Computed values

CsCuSe (Pmma)
functional: HSEsol
ΔHf: -0.82 eV/atom

Y4BiSe2 (Cmcm)
functional: r2SCAN+rVV10
magnetization M: 0.00 μ_B/atom